Simulation summary

DFT-r2SCAN gives TlScS2 in P63/mmc a calculated density of 5.61 g/cm3, an energy relative to the most stable decomposition products of -20 meV per atom and an energy of cohesion of 4.60 eV/atom.